Simulation summary

Formula  Symmetry  System  Theory  Remark  Result  measured
chalcopyrite copper thiogallate  -  temperature: 300, mass of: Cu, mass: 107.9  Boltzmann equation in r2SCAN, with Cu's mass set to 107.9  -  orientation-averaged phonon thermal conductivity at 300 K from the Boltzmann transport equation using r²SCAN and a modified mass for one element 6.83 W m-1 K-1; largest principal value of the r2SCAN BTE lattice thermal conductivity tensor at 300 K with the mass of one element artificially altered 7.31 W m-1 K-1; r2SCAN BTE phonon thermal conductivity κph in the direction of poorest heat conduction at 300 K, with one element assigned a different mass 6.60 W m-1 K-1; r2SCAN-BTE phonon thermal conductivity anisotropy factor (highest/lowest direction) at 300 K after changing the atomic mass of one element 1.11; r2SCAN BTE isotope-pure κph at T = 300 K, averaged over directions, with one element assigned a different mass 6.89 W m-1 K-1; average frequency-normalised phonon broadening at 300 K from Boltzmann transport in r2SCAN with a modified mass for one element 1.72 %  -
RbPd3O6  No. 12  -  r²SCAN  -  calculated Kane energy EP of the lowest direct interband transition 0.00 eV  -
Zr3Cu4Si2  No. 189  -  phonons alone in PBEsol, at 300 K  -  electron mean free path at 300 K 4.9 nm  -
AgCuHgGeTe4  No. 82  -  r2SCAN+rVV10  -  magnetic moment per atom 0.00 μB/atom  -
Hf3AlO  Cmcm  -  r²SCAN  -  volume 16.4 Å³/atom  -
Hg2SiF5  No. 11  (10-1) surface plane  r2SCAN+rVV10  -  work function 6.59 eV  -
NdNiGe2  No. 63  -  r²SCAN  -  volume 18.5 Å³/atom  -
PbO2 (plumbic oxide)  No. 136  temperature: 300  Boltzmann equation in PET-MAD, on a structure that the potential relaxed and DFT didn't  -  average κL at 300 K (MLIP, BTE) 13.22 W m-1 K-1; lattice thermal conductivity (LTC) along the highest-LTC direction, MLFF-based BTE, 300 K 15.64 W m-1 K-1; κL along the lowest-κ direction at 300 K (MLIP, BTE) 12.00 W m-1 K-1; highest-to-lowest directional ratio of lattice thermal conductivity κl at 300 K obtained by solving the BTE with a machine learning potential (MLP) 1.30; isotopically pure mean κL at 300 K (MLIP, BTE) 13.24 W m-1 K-1; avg. phonon linewidth/frequency (300 K, BTE, ML potential) 1.86 %  -
Li3Ir  No. 225  (331) surface plane  r²SCAN  -  surface formation energy 0.07 J/m²  -
CoAl3O6  No. 146  -  r²SCAN  -  volume 8.5 Å³/atom  -
NaCl-type strontium monoxide  -  temperature: 300  GGA-PBEsol  -  κL along the c axis at 300 K from the phonon BTE with PBEsol 11.51 W m-1 K-1  thermal conductivity 10 W/(m K) (ceramic, 298 K)
NdYBr3  No. 12  -  DD-r2SCANH  4f levels left out  Eg^dir − Eg (DD-r2SCANH) 0.11 eV  -
Ag2MgSiSe4  No. 7  -  r2SCAN+rVV10  -  volume 24.8 Å³/atom  -
zinc-blende ZnSe  F-43m  -  PBEsol, with HSE06's band energies  -  hole transport relaxation time τh 31 fs; hole mobility μh along the most favorable axis, calculated with full matrix elements 81 cm²/(V s); absolute value of the Seebeck coefficient S at p = 10¹⁸ cm⁻³ (p-type, same model) 450 μV/K; hole DOS effective mass from the HSE06 band structure 0.99 m₀; electron weighted mobility μw (mobility × DOS mass^(3/2)) 37 cm²/(V s); weighted hole mobility μ(m*_DOS/me)^(3/2) 81 cm²/(V s)  -
PaOI2  No. 160  -  r2SCAN+rVV10  -  formation energy per atom -2.22 eV/atom  -
Sc2GeO5  C2/c  (10-1) surface  r2SCAN+rVV10  -  VBM depth below vacuum 7.64 eV  -
VAlB  Cmcm  (010) surface  r²SCAN  -  surface formation energy 1.40 J/m²  -
Al2TeSe2  No. 109  -  rev-vdW-DF2  -  magnetic moment per atom 0.00 μB/atom  -
Ga3Se4  No. 227  -  linear response in r2SCAN  -  electron-phonon coupling parameter λel-ph 0.58  -
Ti3MoN4  Pm-3m  (100) surface  r²SCAN  -  surface formation energy 1.34 J/m²  -
Er2NiS  No. 63  -  r²SCAN  -  formation energy per atom -1.36 eV/atom  -
Co2CuGe2  No. 62  -  r²SCAN  -  volume 12.8 Å³/atom  -
Sr2ZnN2  I4/mmm  -  HSE  -  calculated E_gap 1.67 eV  -
Ta2V2AuC3  No. 194  -  r²SCAN  -  bulk modulus B 228 GPa  -